AsTe (space group Fm3̄m) (under uniaxial strain of -0.5% in the [001] direction) was studied in r2SCAN meta-GGA, where its atomic volume equals 25.6 Å^3/atom.